HfTi3N2 [Amm2], neutral N vacancy, N-rich
functional: r2SCAN
ΔEf: 4.30 eV